DFT results

crystal  symmetry  case  theory  remark  net spin moment [μB per atom]
Hf5Co4Zn  P4/mmm, No. 123  -  HISS  -  0.40
BaCa3Pd  -  (10-10) film, thickness ≈ 14 Å, indices referred to the ordered cell, Eu substituted for the outermost Ba  r2SCAN  -  0.83
ScCr2Te4  C2/m  (001) surface, 18.4 Å film  TASK  -  1.00
Mn3Fe3Co5Si5  R3m, No. 160  -  PBEsol  -  0.88
Co2Pd  P-62m, No. 189  (10-10) slab, 15.5-Å-thick slab  HSEsol  doubtful: the cells may be in different spin or electronic states, so their differences needn't come from the stated change  1.45
EuI2  Pnma  (001) surface, 8.2 Å film  r2SCAN  -  2.33
MnGeSe4  P2/m, No. 10  -  r2SCAN  -  0.46
Hf2NiAg3  P4mm, No. 99  (1 1 0) slab, 4.8-Å-thick slab  HSE06  -  0.01